{"formula": "monoclinic HfO4Zr", "sg": "No. 7", "case": "oxygen–hafnium divacancy (V_O–V_Hf), polar orthorhombic phase, Hf and Zr in alternate (001) planes, charge -1, spin 1/2, on the O site with 2 Hf and 1 Zr at a mean 2.11 Å, about C1 symmetry, nucleus: O with 2 Zr at 2.04 to 2.15 Å and 1 Hf at 2.07 Å, 2.72 Å from the atom with the most spin", "xc": "DD-PBE0 on HSE06 geometries", "remark": "this charge is never the stable one", "isotropic ¹⁷O HFCC [MHz]": -3.58, "¹⁷O axial hyperfine parameter b with A∥ = a + 2b [MHz]": -2.85, "¹⁷O quadrupolar coupling constant C_Q [MHz]": 2.07, "integrated spin magnetization in the atom's Voronoi volume [electrons]": 0.015}
{"formula": "cubic Cu", "sg": "No. 225", "case": "substitutional Al-P pair (both on Cu sites), 108-site supercell, 3.65 Å apart, on lattice sites 3.57 Å apart, sharing 4 host neighbours", "xc": "RPBE on rescaled r2SCAN geometries", "remark": "the same calculation in r2SCAN missed its lab check on indium's pairs in Cu and Ag; may not be converged with the k-mesh", "E_bind (> 0 attractive, < 0 repulsive) [eV]": -0.004}
{"formula": "the aqueous cleavage of the Si-O bond of Si(CH2Cl)(OH)2-OSiH3 (a cluster model of a low-k film or a silane's monolayer) by water (helped by H3PO4)", "case": "3 further explicit waters, etchant at 1 mol/L, associative path", "xc": "r2SCAN-D4/SMD//B3LYP-D4", "remark": "this method missed its lab check", "Gibbs energy of activation at 25 °C taken as the largest increase from the reactants or any preceding minimum [kJ mol⁻¹]": 76.6, "log10(k_Eyring/s⁻¹) per bond at 25 °C with 1 mol/L etchant": -0.6}
{"formula": "amorphous InGaZnO4 (cooled at 270 K/ps)", "case": "Ga atom (bonded to 5 O; 3.54 Å from the defect) at interstitial H (charge +1; as a hydroxyl; nearest metals Ga at 2.3 Å, Ga at 2.5 Å, In at 3.2 Å, Ga at 3.4 Å and In at 3.5 Å)", "xc": "HSE06 on r2SCAN geometries", "remark": "such values missed their lab check; a learned potential made the glass; includes a lasting rearrangement of the glass", "⁷¹Ga QCC (C_Q) [MHz]": 19.3}
{"formula": "monoclinic HfO2", "sg": "No. 14", "case": "pair made of a N interstitial and a N interstitial (N_i–N_i), charge 0, atom: N with 1 N at 1.14 Å and 3 Hf at 2.26 to 2.88 Å, part of the defect", "xc": "r2SCAN ΔSCF", "remark": "such values missed their lab check", "ΔE_B(N 1s) relative to N_O (q = -1) [eV]": 5.47, "N 1s initial-state CLS vs. N_O (q = -1) [eV]": 5.11, "core-hole screening contribution to the N 1s binding-energy shift with respect to substitutional N_O with charge -1 [eV]": 0.36}
{"formula": "gas-phase reaction e + SbS → Sb⁺ + S + 2e", "xc": "B2GP-PLYP-D3(BJ)//ωB97X-D3(BJ)", "remark": "not checked against measurements; an atom's spin-orbit lowering may be too small", "0 K thermochemical threshold energy [eV]": 12.19}
{"formula": "SiO2 glass", "case": "reaction Si-O + CH3OH → Si-OCH3 + H-O of one molecule with one Si-O bond, at one 1.63 Å bond picked for a low transition state, with the attacked Si bonded to 4 O, and the leaving O to 2 Si at an angle of 125° to the bond", "xc": "PBE0-D3(BJ) on r2SCAN+rVV10 geometries", "remark": "a learned potential made the glass", "computed electronic gap of the cell at k = 0 before the gas molecule enters [eV]": 8.24, "computed cell bandgap at the Γ point with the molecule adjacent, prior to reaction [eV]": 8.04, "computed E_g(Γ) at the transition state [eV]": 8.02, "computed Γ–Γ gap of the periodic cell in the product configuration [eV]": 8.07}
{"formula": "amorphous In-Ga-Zn-O (In:Ga:Zn = 5:1:3)", "case": "O atom (bonded to 1 Ga and 2 Zn; 3.74 Å from the defect) at interstitial H (charge -1; as a hydroxyl; nearest metals Zn at 2.4 Å, Ga at 2.5 Å, In at 2.6 Å, In at 2.7 Å and In at 2.8 Å)", "xc": "r2SCAN", "remark": "such values missed their lab check; a learned potential made the glass; metals trap two of the electrons, and in HSE06 such forms are almost never as stable as charge +1", "¹⁷O QCC (C_Q) [MHz]": 5.36, "asymmetry parameter η of the electric field gradient tensor": 0.65}
{"formula": "gas-phase reaction Al(CH3CH(CH2)CH3)3 → Al(CH3CH(CH2)CH3)2(CH3) + CH3CHCH2", "xc": "optB88-vdW//PBE0-D3(BJ)", "remark": "not checked against measurements", "enthalpy of reaction at 298 K [kJ mol⁻¹]": 74.5}
{"formula": "cassiterite (O2Sn)", "case": "Al substitutional on Sn (Al_Sn), charge +1, spin 1, about C1 symmetry, nucleus: O with 1 Al at 2.09 Å and 2 Sn at 2.21 to 2.23 Å, with the most spin, mean of 2 alike", "xc": "HSE06", "N_p↑ − N_p↓ in the atom's PAW sphere [electrons]": 0.720}
{"formula": "AlBr2I* on Al-terminated Al3Ti(110)", "xc": "RPBE//rev-vdW-DF2", "remark": "the same calculation in rev-vdW-DF2 missed its lab check on binding energies", "harmonic ΔG_ads at 200 °C, 10 Pa [eV]": 0.06, "harmonic ΔG_ads at 300 °C, 10 Pa [eV]": 0.33, "harmonic ΔG_ads at 400 °C, 10 Pa [eV]": 0.59}
{"formula": "gas-phase reaction Te(NEt2)2 → Te(NHEt)(NEt2) + C2H4", "xc": "transition-state theory on CCSD(T)//PBE0-D3(BJ)", "remark": "not checked against measurements", "log10[k∞(200 °C)/s⁻¹]": -15.6, "log10[k∞(300 °C)/s⁻¹]": -10.5, "log10[k∞(400 °C)/s⁻¹]": -7.0}
{"formula": "α-Al2O3", "sg": "R-3c", "case": "Si on Al's site, charge 0, spin 1/2, about C3 symmetry, nucleus: Al with 6 O at 1.84 to 1.98 Å, 3.37 Å from the atom with the most spin, mean of 3 alike", "xc": "DD-PBE0 on HSE06 geometries", "remark": "this charge is never the stable one; the isotropic part lacks core polarization", "a_iso(²⁷Al) [MHz]": 12.3, "²⁷Al dipolar hyperfine coupling b (A_∥ = a_iso + 2b) [MHz]": 0.90}
{"formula": "ligand-exchange intermediate for ZrF4(g) + AlI3(g) → ZrF3I(g) + AlFI2(g)", "case": "singlet, with both the old and the new bonds, off the path", "xc": "PBE0-D3(BJ)//ωB97X-D3(BJ)", "remark": "not checked against measurements", "enthalpy relative to the separated reactants at 298 K [kJ mol⁻¹]": -105.2}
{"formula": "Cl/GaAs(110) with 13.3 Cl atoms nm⁻² adsorbed on the originally clean surface", "case": "removal of one surface atom as AsCl3(g), 1.35 nm² cell", "xc": "rev-vdW-DF2//r2SCAN+rVV10", "remark": "not checked against measurements; a rebuilt layer, which a real surface needn't reach; an upper bound", "ΔE_rem (minimum over sites found, any ligands supplied by the surface) [eV]": 1.76}
{"formula": "wurtzite AlN with Mg on 16.7% of the cation sites and Ta on 8.33% of the cation sites", "case": "stress-free, one quasi-random Al36Mg8Ta4N48 cell, uniform polarization reversal through the layered hexagonal structure", "xc": "r2SCAN+rVV10", "remark": "not checked against measurements", "switching barrier E_b [meV per formula unit]": 134.2, "energy difference between the reversed and initial states at fixed dopant positions [meV per formula unit]": 6.6, "half the switched polarization along c [μC/cm²]": 127.2}